First-principles data

| Compound | Space group | Theory | ΔE (vs. P4/nmm phase) [meV atom⁻¹] |
|---|---|---|---|
| LaSF | P-6m2 | RPA@r²SCAN | 73.96 |